Computed values

The 119Sn Mössbauer spectrum of Sn2O(SO4) in P-421c was studied in r2SCAN meta-GGA, where its average isomer shift relative to CaSnO3 or SnO2 equals 3.56 mm/s. Within r2SCAN meta-GGA, the 119Sn Mössbauer parameters of Ru2Sn13 in P-1, triclinic is found to have an average isomer shift relative to CaSnO3 or SnO2 of 2.45 mm/s. Within r2SCAN+rVV10, the 119Sn Mössbauer parameters of AgSn2GeTe4 in P2/m, monoclinic is found to have an average isomer shift relative to CaSnO3 or SnO2 of 3.10 mm/s. Within r2SCAN meta-GGA, the 119Sn Mössbauer spectrum of Ta4Pt5Sn5 in I-4 is found to have an average isomer shift relative to CaSnO3 or SnO2 of 1.50 mm/s. Within r2SCAN meta-GGA, the 119Sn Mössbauer parameters of TiRu4Sn3 in I4/mmm, tetragonal is found to have an average isomer shift relative to CaSnO3 or SnO2 of 1.24 mm/s. Within r2SCAN+rVV10, the 119Sn Mössbauer parameters of SrCaSn2S4 in P2/m, monoclinic is found to have an average isomer shift relative to CaSnO3 or SnO2 of 4.12 mm/s. The 119Sn Mössbauer spectrum of La2Ni4AlSn3 in P-4m2 was studied in r2SCAN meta-GGA, where its average isomer shift relative to CaSnO3 or SnO2 equals 1.68 mm/s. The 119Sn Mössbauer parameters of Ca3PtSn3 in C2/m, monoclinic was studied in r2SCAN meta-GGA, where its average isomer shift relative to CaSnO3 or SnO2 equals 1.92 mm/s. Within r2SCAN meta-GGA, the 119Sn Mössbauer parameters of SrPd2Sn4 in Pnma, orthorhombic is found to have an average isomer shift relative to CaSnO3 or SnO2 of 2.26 mm/s. Within r2SCAN meta-GGA, the 119Sn Mössbauer parameters of Ba3PdSn3 in C2/m, monoclinic is found to have an average isomer shift relative to CaSnO3 or SnO2 of 2.01 mm/s. Within r2SCAN meta-GGA, the 119Sn Mössbauer parameters of SrIrZnSn2 in P4/nmm, tetragonal is found to have an average isomer shift relative to CaSnO3 or SnO2 of 1.73 mm/s. The 119Sn Mössbauer parameters of SrSn3S4 in Pm, monoclinic was studied in r2SCAN+rVV10, where its average isomer shift relative to CaSnO3 or SnO2 equals 3.31 mm/s. Within r2SCAN meta-GGA, the 119Sn Mössbauer parameters of Rh3PdSn4 in Pm, monoclinic is found to have an average isomer shift relative to CaSnO3 or SnO2 of 1.78 mm/s. The 119Sn Mössbauer parameters of Ba2Ag3Sn6 in P-62m, hexagonal was studied in r2SCAN meta-GGA, where its average isomer shift relative to CaSnO3 or SnO2 equals 2.32 mm/s. The 119Sn Mössbauer parameters of Zr3NbSn2C2 in P3m1, trigonal was studied in r2SCAN meta-GGA, where its average isomer shift relative to CaSnO3 or SnO2 equals 2.03 mm/s. Within r2SCAN meta-GGA, the 119Sn Mössbauer parameters of LaNi3Sn2 in P-62m, hexagonal is found to have an average isomer shift relative to CaSnO3 or SnO2 of 1.62 mm/s.